DFT results

We ran r²SCAN+rVV10 on Pt(110) (Fm-3m) on YSF(0001) (P6_3/mmc), coincidence cell 3 and found that its shortest distance across is 2.20 Å and its interface dipole is -1.40 eV.
We ran r²SCAN+rVV10 with HSE06 band edges on ScAl3N4(010) (Cm) [wurtzite (11-20)] grown on WSe2(0001) (P6_3/mmc) and found that its valence offset (film less substrate) is -1.01 eV and its conduction offset (film less substrate) is 2.61 eV.
We ran HSE06 with r²SCAN's spin-orbit shift on MgBr2 on PdSe2 and found that its theoretical lower sheet's gap is 2.25 eV and its theoretical upper sheet's gap is 5.90 eV.
When ScNi2(100) (Fd-3m) on CdCN2(01-12) (R-3m) is calculated with r²SCAN+rVV10 (remark: this method failed a lab check: work of separation), the work of separation is 1.78 J/m².
We ran r²SCAN+rVV10 with HSE06 band edges on Ag2BaSnSe4(001) (I222) grown on B6O(01-12) (R-3m) and found that its valence offset (film less substrate) is 1.27 eV and its conduction offset (film less substrate) is -0.665 eV.
When Ti5Al2C3(0001) (R-3m) on Ba2HfS4(001) (I4/mmm) is calculated with r²SCAN+rVV10 (remark: this method failed a lab check: work of separation), the work of separation is 1.73 J/m².
We ran r²SCAN+rVV10 on LaSe(100) (Fm-3m) on BaTiO3(11-20) (R3m) and found that its shortest distance across is 2.17 Å and its interface dipole is -1.27 eV.
When a WTe2/PtSSe van der Waals heterostructure is calculated with r²SCAN+rVV10 with HSE06 band edges, the electron barrier from the lower sheet into the upper is 0.233 eV.